Relaxed structures from a DFT study of Si on Sb's site in Al8SbAs7 (F-43m)

They can include metastable forms and reference structures, such as a clean host or a free molecule. Learned potentials proposed many of the starting structures, and made any amorphous part.

A periodic cell (Al32As28Sb3Si, charge -1), relaxed in r2SCAN:
64
Lattice="0 11.485 0 -11.485 0 0 0 0 11.485" pbc="T T T"
As -8.645 2.845 0.014
Sb -5.748 5.745 0
As -2.846 8.643 0.002
Al -10.111 1.378 1.389
Al -4.301 1.433 1.432
Al -1.435 4.298 1.431
Al -10.057 7.188 1.431
Al -7.191 10.054 1.43
Al -1.376 10.114 1.369
Al -7.255 4.235 1.487
Al -4.235 7.254 1.481
As -8.639 0.006 2.846
As -11.481 2.851 2.847
As -0.007 8.645 2.839
As -2.846 11.481 2.841
As -5.742 2.87 2.869
As -8.619 5.748 2.868
As -2.871 5.742 2.866
As -5.747 8.618 2.866
Al -7.257 1.489 4.235
Al -10 4.235 4.236
Al -1.487 7.256 4.229
Al -4.235 10.002 4.23
Al -1.436 1.433 4.295
Al -4.312 4.31 4.308
Al -7.178 7.177 4.307
Al -10.057 10.053 4.296
Sb -5.748 -0.001 5.738
As -0.004 0.001 5.739
As -2.873 2.868 5.738
As -5.747 5.742 5.742
Sb -0.006 5.744 5.739
As -8.619 8.616 5.737
As -2.871 8.618 5.743
As -8.623 2.866 5.75
Al -10.062 1.427 7.195
Al -4.243 1.487 7.249
Al -1.491 4.235 7.249
Al -7.181 4.307 7.177
Al -10.001 7.246 7.248
Al -4.312 7.176 7.174
Al -7.255 9.998 7.249
Al -1.435 10.053 7.187
As -2.853 0.006 8.633
As -0.019 2.844 8.639
As -5.755 2.865 8.619
As -8.624 5.734 8.617
As -2.873 5.746 8.615
As -11.482 8.635 8.634
As -5.742 8.615 8.614
As -8.645 11.471 8.64
Al -4.242 4.235 9.996
Al -7.256 7.248 9.994
Al -7.2 1.427 10.057
Al -1.395 1.377 10.106
Al -10.062 4.288 10.056
Al -1.436 7.188 10.052
Al -10.112 10.094 10.106
Al -4.302 10.052 10.051
Si -11.481 0.009 11.475
As -5.744 0.001 11.483
As -2.853 2.851 11.477
As -0.003 5.743 11.483
As -8.639 8.636 11.477

A periodic cell (Al32As28Sb3Si, charge +1), relaxed in r2SCAN:
64
Lattice="0 11.485 0 -11.485 0 0 0 0 11.485" pbc="T T T"
As -5.744 0.001 0.003
As -2.871 2.863 0.017
Sb -5.756 5.732 0
As -0.003 5.745 0.004
As -8.625 8.614 0.011
As -2.857 8.631 0.002
Al -10.072 1.438 1.376
Al -4.308 1.425 1.442
Al -1.44 4.325 1.438
Al -10.064 7.183 1.441
Al -7.172 10.053 1.432
Al -1.408 10.078 1.416
Al -7.258 4.232 1.503
Al -4.232 7.266 1.504
As -0.022 2.839 2.837
As -8.663 11.469 2.825
As -5.743 2.866 2.869
As -8.623 5.746 2.868
As -2.881 5.739 2.884
As -5.755 8.616 2.883
As -0.007 8.632 2.856
As -2.855 11.481 2.852
Al -7.262 1.513 4.232
Al -9.975 4.234 4.238
Al -4.216 9.999 4.249
Al -1.437 1.416 4.307
Al -4.323 4.312 4.318
Al -7.177 7.169 4.316
Al -1.492 7.275 4.251
Al -10.074 10.051 4.31
As -0.001 0.002 5.747
As -2.871 2.867 5.728
As -5.747 5.743 5.747
Sb -0.02 5.726 5.74
As -8.62 8.618 5.727
Sb -5.764 11.469 5.739
As -8.63 2.856 5.755
As -2.87 8.619 5.771
Al -10.063 1.421 7.199
Al -7.175 4.312 7.171
Al -4.314 7.173 7.182
Al -1.419 10.068 7.197
Al -4.217 1.516 7.263
Al -1.501 4.229 7.267
Al -9.973 7.272 7.261
Al -7.258 9.987 7.266
As -0.007 2.847 8.639
As -5.759 2.866 8.613
As -8.621 5.728 8.611
As -2.872 5.752 8.617
As -5.734 8.616 8.617
As -0.003 8.638 8.65
As -8.638 11.477 8.639
As -2.843 -0.001 8.654
Al -4.229 4.246 9.995
Al -7.243 7.261 9.993
Al -7.181 1.42 10.053
Al -1.389 1.458 10.133
Al -10.068 4.31 10.051
Al -1.434 7.181 10.067
Al -10.037 10.094 10.125
Al -4.306 10.054 10.067
As -8.637 2.854 11.466
Si -0.043 11.435 11.461

A periodic cell (Al32As28Sb3Si, atomic moments summing to 0.5 μB), relaxed in r2SCAN with forces of up to 0.11 eV/Å left:
64
Lattice="0 11.485 0 -11.485 0 0 0 0 11.485" pbc="T T T"
As -2.873 2.857 0
Sb -5.759 5.735 -0.001
As -0.012 5.743 0.002
As -8.634 8.621 0.001
As -2.862 8.633 0.003
As -5.749 11.48 0.002
Al -10.087 1.397 1.379
Al -4.312 1.427 1.435
Al -1.447 4.306 1.43
Al -10.068 7.183 1.434
Al -7.184 10.045 1.432
Al -1.403 10.09 1.392
Al -7.264 4.23 1.493
Al -4.242 7.25 1.492
As -0.019 2.835 2.836
As -0.015 8.634 2.847
As -8.654 11.474 2.839
As -2.86 11.477 2.845
As -5.751 2.866 2.867
As -8.631 5.743 2.867
As -2.882 5.736 2.873
As -5.756 8.61 2.876
Al -7.264 1.499 4.234
Al -9.994 4.227 4.233
Al -1.5 7.26 4.237
Al -4.232 9.994 4.239
Al -1.448 1.42 4.301
Al -4.325 4.308 4.311
Al -7.187 7.168 4.311
Al -10.073 10.046 4.301
As -2.883 2.865 5.732
As -5.753 5.74 5.742
Sb -0.023 5.732 5.738
As -8.629 8.611 5.733
Sb -5.763 11.473 5.738
As -0.012 11.482 5.74
As -8.636 2.858 5.751
As -2.875 8.618 5.758
Al -10.073 1.421 7.193
Al -7.186 4.309 7.17
Al -4.32 7.173 7.176
Al -1.435 10.06 7.194
Al -4.241 1.498 7.255
Al -1.507 4.229 7.255
Al -9.996 7.254 7.256
Al -7.265 9.987 7.255
As -2.858 0.003 8.644
As -0.019 2.847 8.635
As -5.768 2.865 8.612
As -8.631 5.728 8.613
As -2.882 5.748 8.615
As -5.746 8.613 8.613
As -0.007 8.639 8.647
As -8.646 11.476 8.636
Al -4.247 4.237 9.991
Al -7.255 7.246 9.99
Al -7.192 1.419 10.054
Al -1.403 1.423 10.113
Al -10.074 4.298 10.053
Al -1.445 7.181 10.059
Al -4.312 10.049 10.057
Al -10.066 10.093 10.117
As -8.648 2.845 11.477
Si -0.036 11.464 11.464

A periodic cell (Al64As56Sb7Si, charge +1), relaxed in r2SCAN:
128
Lattice="-11.485 0 11.485 0 11.485 11.485 -11.485 11.485 0" pbc="T T T"
As -8.637 8.631 0.007
As -11.479 8.629 2.848
As -5.733 2.866 2.87
As -8.611 5.74 2.874
As -2.873 5.736 2.871
As -5.753 8.613 2.871
Al -4.312 4.31 4.309
Al -7.173 7.168 4.312
Al -10.048 10.052 4.294
Al -12.911 12.915 4.294
As -2.872 2.866 5.729
As -5.743 5.739 5.741
As -14.355 8.617 5.746
As -8.615 8.612 5.731
As -11.484 11.483 5.73
As -8.616 14.355 5.748
As -8.615 2.867 5.754
As -2.873 8.613 5.751
Al -7.175 4.311 7.172
Al -9.99 7.234 7.236
Al -4.314 7.169 7.171
Al -7.238 9.976 7.234
Al -12.911 10.059 7.168
Al -10.058 12.908 7.166
Al -15.73 12.975 7.239
Al -12.98 15.716 7.231
As -11.489 2.859 8.631
As -5.755 2.866 8.613
As -8.615 5.736 8.611
As -2.876 5.739 8.609
As -14.357 5.753 8.613
As -17.223 8.618 8.617
As -11.494 8.614 8.611
As -5.736 8.612 8.612
As -0.009 8.63 8.635
As -14.356 11.477 8.613
As -8.614 11.49 8.61
As -11.478 14.354 8.611
As -5.752 14.356 8.614
As -8.617 17.22 8.616
As -8.652 0.004 8.651
Al -7.241 7.235 9.986
Al -9.991 9.98 9.986
Al -4.301 10.053 10.045
Al -12.983 12.977 9.986
Al -15.738 15.716 9.99
Al -12.924 18.654 10.047
Al -10.054 4.3 10.051
Al -12.913 7.17 10.057
Al -15.8 10.059 10.059
Al -18.673 12.915 10.061
Al -7.172 12.908 10.055
Al -10.059 15.796 10.057
Si -11.489 0.039 11.484
As -14.34 2.858 11.481
As -8.632 2.859 11.486
As -11.487 5.735 11.484
Sb -5.743 5.75 11.488
As -14.357 8.614 11.477
As -8.616 8.615 11.491
As -2.851 8.631 11.476
As -17.237 11.483 11.487
Sb -11.487 11.487 11.483
As -5.735 11.484 11.482
As -14.357 14.355 11.492
As -8.614 14.354 11.476
As -11.486 17.231 11.484
Al -12.92 4.3 12.916
Al -10.061 7.17 12.909
Al -18.673 10.053 12.922
Al -7.173 10.06 12.909
Al -21.572 12.878 12.882
Al -15.801 12.909 12.912
Al -4.299 12.916 12.908
Al -12.913 15.796 12.912
Al -10.049 18.655 12.921
Al -12.862 21.53 12.86
Al -15.733 7.234 12.981
Al -12.983 9.98 12.981
Al -9.991 12.977 12.98
Al -18.736 15.71 12.979
Al -7.235 15.716 12.979
Al -15.719 18.729 12.977
As -11.484 2.859 14.337
As -20.119 11.491 14.335
As -2.836 11.487 14.316
As -8.616 5.754 14.354
As -11.479 8.615 14.356
As -5.75 8.618 14.352
As -14.359 11.491 14.358
As -8.616 11.478 14.355
As -17.221 14.355 14.354
As -11.495 14.354 14.357
As -14.356 17.22 14.352
Al -12.983 7.234 15.73
Al -15.735 9.977 15.733
Al -18.737 12.971 15.717
Al -7.242 12.976 15.728
Al -21.476 15.71 15.718
Al -9.992 15.717 15.736
Al -12.98 18.728 15.714
Al -15.712 21.459 15.709
Al -10.061 10.06 15.799
Al -12.915 12.909 15.801
Al -15.799 15.795 15.796
Al -18.659 18.655 15.796
Sb -11.48 5.749 17.228
As -8.618 8.618 17.221
Sb -17.229 11.494 17.227
As -11.488 11.483 17.237
Sb -5.744 11.484 17.226
As -14.357 14.356 17.219
As -17.229 17.23 17.227
Sb -11.494 17.234 17.224
Al -12.925 10.054 18.672
Al -10.061 12.917 18.672
Al -15.721 12.972 18.735
Al -12.981 15.71 18.733
Al -18.66 15.794 18.656
Al -21.477 18.728 18.738
Al -15.799 18.656 18.657
Al -18.745 21.459 18.744
As -14.338 11.491 20.119
Al -15.723 15.71 21.474
Al -18.739 18.729 21.475
Al -12.883 12.878 21.57
Al -21.594 21.531 21.59
Sb -17.232 17.235 22.964

A periodic cell (Al64As56Sb7Si, atomic moments summing to 0.5 μB), relaxed in r2SCAN with forces of up to 0.12 eV/Å left:
128
Lattice="-11.485 0 11.485 0 11.485 11.485 -11.485 11.485 0" pbc="T T T"
Sb -5.744 5.745 0.001
As -8.636 8.633 0.008
As -2.834 0.004 2.832
As -11.479 8.632 2.849
As -5.731 2.87 2.87
As -8.61 5.745 2.874
As -2.871 5.735 2.87
As -5.752 8.616 2.87
Al -4.311 4.314 4.312
Al -7.172 7.174 4.313
Al -10.049 10.057 4.296
Al -12.908 12.919 4.296
Sb -5.743 0.004 5.742
As -2.87 2.867 5.731
Sb -11.487 5.745 5.742
As -5.743 5.741 5.744
As -14.356 8.615 5.744
As -8.615 8.615 5.733
As -11.484 11.485 5.74
As -8.613 14.359 5.745
As -8.613 2.87 5.753
As -2.872 8.615 5.751
Al -7.174 4.314 7.176
Al -9.988 7.236 7.235
Al -4.313 7.174 7.174
Al -7.236 9.986 7.234
Al -12.914 10.056 7.17
Al -10.053 12.917 7.169
Al -15.731 12.981 7.239
Al -12.98 15.727 7.232
As -11.488 2.855 8.634
As -5.753 2.867 8.616
As -14.359 5.75 8.612
As -8.615 5.736 8.615
As -2.873 5.743 8.611
As -17.226 8.616 8.616
As -11.49 8.613 8.612
As -5.735 8.616 8.614
As -0.009 8.636 8.639
As -14.356 11.479 8.613
As -8.614 11.489 8.612
As -11.479 14.356 8.612
As -5.745 14.356 8.614
As -8.616 17.229 8.615
As -8.652 0.005 8.653
Al -7.237 7.237 9.987
Al -9.991 9.988 9.989
Al -4.299 10.059 10.048
Al -12.98 12.98 9.989
Al -15.735 15.727 9.989
Al -12.919 18.661 10.05
Al -10.054 4.3 10.052
Al -12.915 7.172 10.054
Al -15.797 10.057 10.056
Al -18.671 12.919 10.062
Al -7.173 12.917 10.052
Al -10.054 15.799 10.053
Si -11.484 0.037 11.489
As -14.336 2.856 11.483
As -8.634 2.856 11.487
As -11.484 5.743 11.485
Sb -5.743 5.744 11.486
As -14.357 8.613 11.481
As -8.615 8.614 11.489
As -2.849 8.633 11.476
As -17.226 11.486 11.487
Sb -11.486 11.488 11.486
As -5.744 11.486 11.484
As -14.357 14.356 11.491
As -8.614 14.357 11.481
As -11.485 17.226 11.486
Al -12.916 4.301 12.917
Al -10.056 7.173 12.916
Al -18.671 10.059 12.922
Al -7.175 10.057 12.913
Al -21.579 12.874 12.875
Al -15.799 12.917 12.919
Al -4.299 12.919 12.908
Al -12.917 15.799 12.917
Al -10.051 18.661 12.921
Al -12.86 21.543 12.858
Al -15.735 7.237 12.984
Al -12.981 9.988 12.981
Al -9.991 12.981 12.982
Al -18.737 15.717 12.976
Al -7.235 15.728 12.982
Al -15.719 18.733 12.969
As -11.482 2.855 14.335
As -20.12 11.492 14.335
As -8.613 5.75 14.36
As -11.482 8.614 14.359
As -5.744 8.617 14.352
As -14.357 11.489 14.359
As -8.615 11.481 14.358
As -17.225 14.358 14.359
As -11.491 14.357 14.359
As -14.356 17.228 14.355
Al -12.984 7.235 15.735
Al -15.735 9.985 15.735
Al -18.737 12.969 15.719
Al -7.239 12.983 15.73
Al -21.481 15.715 15.718
Al -9.988 15.729 15.736
Al -12.971 18.732 15.719
Al -15.712 21.47 15.71
Al -10.058 10.058 15.799
Al -12.917 12.917 15.801
Al -15.794 15.795 15.795
Al -18.658 18.661 15.798
Sb -11.481 5.746 17.228
As -8.618 8.617 17.227
Sb -17.228 11.49 17.227
As -11.486 11.487 17.232
As -14.357 14.357 17.227
As -17.23 17.226 17.226
Al -12.922 10.057 18.672
Al -10.06 12.923 18.672
Al -15.719 12.967 18.738
Al -12.975 15.718 18.735
Al -18.66 15.796 18.661
Al -21.486 18.735 18.739
Al -15.8 18.658 18.656
Al -18.744 21.47 18.744
As -14.333 11.489 20.122
Al -15.721 15.718 21.48
Al -18.735 18.732 21.483
Al -12.878 12.876 21.576
Al -21.596 21.544 21.594

A periodic cell (Al64As56Sb7Si, charge -1), relaxed in r2SCAN:
128
Lattice="-11.485 0 11.485 0 11.485 11.485 -11.485 11.485 0" pbc="T T T"
Si 0 0 0
As -5.739 2.871 2.871
As -8.615 5.748 2.87
As -2.87 5.738 2.87
As -5.748 8.616 2.87
Al -4.311 4.311 4.311
Al -7.175 7.176 4.31
Al -10.05 10.05 4.289
Al -12.921 12.921 4.29
As -8.615 2.87 5.748
As -2.871 2.871 5.738
As -5.742 5.745 5.742
As -14.355 8.615 5.746
As -8.615 8.615 5.738
As -2.87 8.615 5.748
As -11.484 11.486 5.728
As -8.615 14.354 5.746
Al -7.174 4.312 7.174
Al -9.992 7.233 7.233
Al -4.31 7.176 7.175
Al -7.233 9.992 7.233
Al -12.912 10.058 7.166
Al -10.058 12.913 7.167
Al -15.738 12.978 7.233
Al -12.978 15.737 7.233
As -5.748 2.871 8.615
As -14.355 5.746 8.615
As -8.615 5.738 8.615
As -2.871 5.748 8.615
As -17.224 8.614 8.614
As -11.492 8.614 8.613
As -5.738 8.614 8.615
As -14.357 11.478 8.613
As -8.613 11.492 8.613
As -11.479 14.357 8.613
As -5.746 14.354 8.615
As -8.614 17.223 8.614
Al -7.233 7.232 9.993
Al -9.989 9.989 9.989
Al -4.29 10.049 10.05
Al -12.981 12.98 9.989
Al -15.737 15.737 9.992
Al -12.92 18.68 10.05
Al -10.05 4.291 10.05
Al -12.913 7.167 10.057
Al -15.803 10.057 10.057
Al -18.679 12.919 10.05
Al -7.168 12.913 10.057
Al -10.057 15.803 10.057
As -11.486 5.73 11.486
As -14.357 8.613 11.479
As -8.613 8.613 11.492
As -17.24 11.484 11.486
Sb -11.485 11.485 11.485
As -5.729 11.486 11.484
As -20.123 14.332 11.491
As -14.357 14.357 11.491
As -8.613 14.357 11.479
Sb -17.228 17.227 11.501
As -11.485 17.242 11.485
As -14.332 20.122 11.492
Al -12.921 4.289 12.92
Al -10.057 7.167 12.913
Al -18.682 10.05 12.92
Al -7.166 10.058 12.912
Al -21.593 12.862 12.861
Al -15.802 12.912 12.912
Al -4.291 12.921 12.921
Al -12.912 15.804 12.912
Al -10.05 18.681 12.92
Al -12.862 21.592 12.862
Al -15.738 7.233 12.978
Al -12.981 9.989 12.981
Al -9.989 12.981 12.981
Al -18.739 15.715 12.972
Al -7.234 15.737 12.978
Al -15.717 18.738 12.972
As -20.123 11.493 14.333
As -22.963 14.331 14.332
As -11.493 20.122 14.333
As -14.332 22.963 14.332
As -8.615 5.746 14.355
As -11.479 8.613 14.357
As -5.746 8.615 14.355
As -14.357 11.491 14.357
As -8.613 11.478 14.357
As -17.223 14.355 14.354
As -11.491 14.357 14.357
As -14.355 17.223 14.355
Al -12.978 7.233 15.738
Al -15.737 9.991 15.737
Al -18.738 12.972 15.716
Al -7.233 12.978 15.738
Al -21.483 15.715 15.715
Al -9.992 15.737 15.737
Al -12.972 18.737 15.717
Al -15.716 21.483 15.716
Al -10.057 10.057 15.803
Al -12.912 12.912 15.802
Al -15.794 15.794 15.795
Al -18.659 18.659 15.795
As -8.614 8.614 17.224
Sb -17.228 11.501 17.227
As -11.486 11.484 17.24
As -14.354 14.354 17.224
Sb -22.954 17.226 17.227
As -17.228 17.226 17.228
Sb -11.501 17.227 17.229
Sb -17.228 22.954 17.228
Al -12.92 10.05 18.682
Al -10.05 12.919 18.679
Al -15.716 12.972 18.738
Al -12.972 15.715 18.739
Al -18.66 15.793 18.66
Al -21.483 18.738 18.738
Al -15.795 18.659 18.659
Al -18.739 21.483 18.739
As -14.333 11.492 20.123
As -11.491 14.332 20.123
As -22.962 20.122 20.123
As -20.123 22.963 20.123
Al -15.715 15.715 21.482
Al -18.737 18.737 21.483
Al -12.861 12.862 21.592
Al -21.593 21.593 21.592
As -14.332 14.331 22.963
Sb -17.226 17.226 22.954
As -20.123 20.122 22.961

A periodic cell (Al32As28Sb3Si, charge +1), relaxed in HSE06 with forces of up to 0.17 eV/Å left:
64
Lattice="0 11.485 0 -11.485 0 0 0 0 11.485" pbc="T T T"
As -5.745 0.002 0.005
As -2.874 2.867 0.018
Sb -5.752 5.734 0.001
As -0.003 5.745 0.005
As -8.623 8.612 0.014
Al -10.057 1.447 1.386
Al -4.31 1.427 1.441
Al -1.445 4.329 1.435
Al -10.061 7.177 1.44
Al -7.167 10.048 1.431
Al -1.418 10.072 1.423
Al -7.253 4.237 1.499
Al -4.234 7.26 1.503
As -0.034 2.837 2.835
As -8.659 11.457 2.832
As -2.86 0.001 2.855
As -5.743 2.869 2.868
As -8.619 5.746 2.871
As -2.882 5.74 2.884
As -5.753 8.612 2.881
As -0.004 8.626 2.853
Al -7.258 1.518 4.234
Al -9.975 4.234 4.236
Al -1.495 7.272 4.249
Al -4.218 9.996 4.246
Al -1.443 1.416 4.313
Al -4.321 4.314 4.318
Al -7.175 7.169 4.318
Al -10.076 10.045 4.312
As -0.002 0.002 5.746
As -2.875 2.869 5.732
As -5.746 5.743 5.745
Sb -0.019 5.729 5.739
As -8.619 8.615 5.73
Sb -5.758 11.469 5.738
As -8.63 2.86 5.754
As -2.873 8.617 5.768
Al -10.064 1.424 7.196
Al -7.173 4.315 7.171
Al -4.315 7.173 7.182
Al -1.421 10.066 7.192
Al -4.218 1.518 7.269
Al -1.501 4.234 7.265
Al -9.973 7.27 7.266
Al -7.254 9.987 7.264
As -8.633 -0.001 8.634
As -5.758 2.87 8.613
As -0.001 2.856 8.635
As -8.617 5.73 8.611
As -2.875 5.751 8.616
As -5.735 8.613 8.616
As -0.012 8.638 8.652
As -2.845 11.474 8.657
Al -4.233 4.249 9.998
Al -7.24 7.256 9.998
Al -7.176 1.421 10.051
Al -1.392 1.471 10.128
Al -10.065 4.317 10.052
Al -1.438 7.176 10.068
Al -10.025 10.092 10.121
Al -4.313 10.051 10.07
As -8.633 2.856 11.459
As -2.861 8.627 11.484
Si -0.053 11.426 11.459

A periodic cell (Al32As28Sb3Si, net moment 1 μB), relaxed in HSE06 with forces of up to 0.14 eV/Å left:
64
Lattice="0 11.485 0 -11.485 0 0 0 0 11.485" pbc="T T T"
As -2.879 2.864 0.01
Sb -5.756 5.739 0
As -8.629 8.615 0.013
Al -10.07 1.413 1.381
Al -4.318 1.426 1.435
Al -1.453 4.316 1.429
Al -10.068 7.175 1.436
Al -7.174 10.04 1.431
Al -1.42 10.076 1.407
Al -7.259 4.234 1.492
Al -4.247 7.245 1.491
As -0.035 2.831 2.83
As -0.011 8.628 2.85
As -8.658 11.458 2.834
As -2.867 -0.001 2.852
As -5.751 2.866 2.868
As -8.626 5.742 2.869
As -2.885 5.739 2.877
As -5.753 8.607 2.877
Al -7.265 1.495 4.229
Al -9.997 4.226 4.227
Al -1.501 7.256 4.238
Al -4.239 9.992 4.24
Al -1.452 1.416 4.309
Al -4.326 4.31 4.312
Al -7.184 7.168 4.313
Al -10.077 10.041 4.308
As -0.008 0 5.746
As -8.632 2.862 5.743
As -2.884 2.867 5.733
As -5.756 5.738 5.744
Sb -0.019 5.736 5.739
As -8.627 8.61 5.735
Sb -5.758 11.476 5.738
As -2.879 8.614 5.755
Al -10.068 1.428 7.19
Al -7.187 4.306 7.173
Al -4.323 7.171 7.175
Al -1.438 10.057 7.187
Al -4.24 1.496 7.256
Al -1.508 4.233 7.252
Al -9.997 7.256 7.259
Al -7.259 9.986 7.252
As -5.759 2.869 8.61
As -0.016 2.852 8.631
As -8.625 5.735 8.611
As -2.883 5.748 8.613
As -5.746 8.611 8.614
As -8.641 11.48 8.63
As -2.854 11.48 8.648
As -0.015 8.645 8.653
Al -7.188 1.425 10.044
Al -4.251 4.242 9.994
Al -10.07 4.304 10.044
Al -7.252 7.243 9.994
Al -1.41 1.44 10.114
Al -1.447 7.175 10.06
Al -4.317 10.048 10.059
Al -10.047 10.088 10.118
As -5.755 0 11.482
As -8.641 2.852 11.466
As -0.009 5.739 11.483
As -2.866 8.627 11.48
Si -0.05 11.45 11.464

A periodic cell (Al32As28Sb3Si, charge -1), relaxed in HSE06:
64
Lattice="0 11.485 0 -11.485 0 0 0 0 11.485" pbc="T T T"
As -8.64 2.848 0.007
Al -10.11 1.381 1.387
Al -4.304 1.432 1.432
Al -1.435 4.298 1.43
Al -10.055 7.187 1.432
Al -7.192 10.053 1.431
Al -1.381 10.109 1.375
Al -7.255 4.236 1.487
Al -4.237 7.253 1.485
As -8.637 0.005 2.849
As -2.85 0.001 2.845
As -0.001 2.851 2.85
As -0.005 8.638 2.845
As -5.741 2.871 2.869
As -8.618 5.748 2.871
As -2.873 5.739 2.866
As -5.75 8.617 2.867
Al -7.254 1.489 4.236
Al -10.001 4.234 4.236
Al -1.491 7.253 4.23
Al -4.236 10 4.231
Al -1.437 1.432 4.299
Al -4.314 4.311 4.308
Al -7.178 7.176 4.309
Al -10.056 10.052 4.296
Sb -5.745 0 5.741
As -0.002 -0.001 5.74
As -8.621 2.868 5.749
As -2.875 2.872 5.735
As -5.746 5.742 5.742
Sb -0.005 5.744 5.74
As -8.619 8.614 5.735
As -2.872 8.617 5.744
Al -10.061 1.428 7.191
Al -4.241 1.49 7.25
Al -1.493 4.235 7.249
Al -7.181 4.308 7.175
Al -10 7.247 7.25
Al -4.314 7.176 7.173
Al -7.254 9.996 7.249
Al -1.436 10.053 7.186
As -2.855 0.003 8.632
As -0.012 2.849 8.636
As -5.755 2.868 8.616
As -8.621 5.734 8.616
As -2.876 5.748 8.613
As -5.741 8.614 8.613
As 0 8.635 8.631
As -8.641 11.476 8.635
Al -4.241 4.233 9.995
Al -7.255 7.248 9.995
Al -7.197 1.428 10.055
Al -1.394 1.381 10.103
Al -10.061 4.293 10.056
Al -1.437 7.186 10.05
Al -10.11 10.096 10.103
Al -4.303 10.052 10.052
Si -11.484 0.007 11.476
As -5.746 0 11.483
As -2.855 2.852 11.481
Sb -5.744 5.743 11.483
As -0.004 5.745 11.484
As -8.637 8.635 11.479
As -2.85 8.638 11.484

A periodic cell (Al32As28Sb3Si, charge +1), relaxed in DD-RSH-CAM with forces of up to 0.16 eV/Å left:
64
Lattice="0 11.485 0 -11.485 0 0 0 0 11.485" pbc="T T T"
As -5.744 0.002 0.005
As -2.873 2.866 0.018
Sb -5.753 5.733 0.001
As -0.003 5.745 0.005
As -8.623 8.613 0.014
Al -10.058 1.446 1.385
Al -4.31 1.427 1.441
Al -1.444 4.328 1.436
Al -10.061 7.177 1.44
Al -7.168 10.049 1.431
Al -1.417 10.073 1.422
Al -7.254 4.236 1.5
Al -4.233 7.261 1.503
As -0.034 2.836 2.835
As -8.66 11.458 2.832
As -2.86 0.002 2.855
As -5.742 2.869 2.868
As -8.619 5.746 2.871
As -2.881 5.74 2.884
As -5.754 8.612 2.882
As -0.004 8.627 2.853
Al -7.259 1.519 4.233
Al -9.974 4.233 4.236
Al -1.495 7.273 4.249
Al -4.217 9.996 4.246
Al -1.443 1.416 4.313
Al -4.321 4.314 4.318
Al -7.175 7.169 4.318
Al -10.076 10.046 4.312
As -0.002 0.002 5.746
As -2.875 2.869 5.731
As -5.745 5.743 5.746
Sb -0.019 5.728 5.739
As -8.619 8.615 5.73
Sb -5.758 11.469 5.738
As -8.63 2.86 5.755
As -2.873 8.618 5.769
Al -10.064 1.423 7.196
Al -7.173 4.315 7.171
Al -4.315 7.173 7.182
Al -1.421 10.067 7.193
Al -4.217 1.518 7.27
Al -1.502 4.233 7.265
Al -9.972 7.271 7.266
Al -7.255 9.987 7.265
As -8.633 -0.001 8.634
As -5.758 2.87 8.613
As -0.002 2.856 8.636
As -8.617 5.73 8.611
As -2.875 5.752 8.616
As -5.735 8.613 8.616
As -0.011 8.638 8.652
As -2.845 11.475 8.657
Al -4.232 4.248 9.997
Al -7.24 7.257 9.997
Al -7.176 1.421 10.051
Al -1.392 1.471 10.129
Al -10.066 4.316 10.052
Al -1.438 7.176 10.068
Al -10.026 10.092 10.122
Al -4.313 10.051 10.07
As -8.633 2.856 11.459
As -2.86 8.628 11.483
Si -0.054 11.425 11.459

A periodic cell (Al32As28Sb3Si, net moment 1 μB), relaxed in DD-RSH-CAM with forces of up to 0.13 eV/Å left:
64
Lattice="0 11.485 0 -11.485 0 0 0 0 11.485" pbc="T T T"
As -2.879 2.864 0.009
Sb -5.756 5.739 0
As -8.63 8.616 0.012
Al -10.072 1.411 1.381
Al -4.317 1.426 1.435
Al -1.453 4.316 1.429
Al -10.068 7.175 1.436
Al -7.175 10.04 1.431
Al -1.418 10.077 1.406
Al -7.26 4.233 1.492
Al -4.246 7.246 1.491
As -0.034 2.831 2.83
As -0.011 8.629 2.849
As -8.658 11.459 2.834
As -5.751 2.866 2.868
As -8.626 5.742 2.869
As -2.885 5.739 2.877
As -5.753 8.607 2.877
As -2.866 11.484 2.851
Al -7.266 1.496 4.229
Al -9.997 4.226 4.227
Al -1.501 7.256 4.238
Al -4.238 9.992 4.24
Al -1.451 1.417 4.309
Al -4.326 4.309 4.312
Al -7.184 7.168 4.313
Al -10.077 10.041 4.308
As -0.008 0 5.746
As -8.632 2.862 5.744
As -2.884 2.867 5.733
As -5.756 5.738 5.744
Sb -0.019 5.736 5.738
As -8.627 8.61 5.734
Sb -5.758 11.475 5.738
As -2.879 8.614 5.756
Al -10.068 1.428 7.191
Al -7.187 4.306 7.173
Al -4.323 7.171 7.175
Al -1.438 10.057 7.187
Al -4.24 1.496 7.256
Al -1.508 4.232 7.253
Al -9.996 7.256 7.259
Al -7.26 9.986 7.252
As -5.759 2.869 8.61
As -0.016 2.852 8.632
As -8.625 5.734 8.611
As -2.883 5.748 8.613
As -5.745 8.611 8.614
As -8.641 11.48 8.63
As -2.854 11.48 8.648
As -0.015 8.645 8.652
Al -7.189 1.425 10.045
Al -4.25 4.242 9.994
Al -10.07 4.303 10.045
Al -7.253 7.244 9.993
Al -1.41 1.438 10.114
Al -1.446 7.176 10.06
Al -4.317 10.048 10.059
Al -10.048 10.088 10.118
As -5.755 0 11.482
As -8.642 2.851 11.467
As -0.009 5.739 11.483
As -2.865 8.628 11.481
Si -0.05 11.45 11.463
